| Compound | Symmetry | Method | d$_{NN}$(La–N) [angstrom] | d$_{NN}$(La–Ir) [angstrom] | d$_{NN}$(La–Rh) [angstrom] |
|---|---|---|---|---|---|
| rhombohedral Ir$_{2}$RhLa$_{6}$N | R3, No. 146 | r2SCAN | 2.58 | 2.88 | 2.88 |